DFT results

Crystal & Space group & Case & Functional & IP [eV] \\
\hline
In2GaAsSb2 & Imm2 & (100) surface, 8.9 Å film & HSE06+D3(BJ) & 5.0 \\